DFT results

* trigonal TaMo₃S₇Te (No. 156): r²SCAN+D3(BJ)-ATM density of states within about 0.4 eV of the Fermi level 0.214 states/eV per atom
* rhombohedral CoRh₂Se₃S (No. 166): hybrid DFT (HSE06) (remark: doubtful: it includes the strain energy of another functional's geometry) formation energy -0.39 eV/atom
* orthorhombic Sr₂IrPt₃Al₄ (No. 21), Ag_Pt (4-fold site), 1 in 9: DFT-PBEsol density of states within about 0.4 eV of the Fermi level 0.499 states/eV per atom
* SnGe3O8 (C2): r²SCAN0 calculated widest gap near the Fermi level 5.749 eV, calculated gap between filled and empty levels 5.749 eV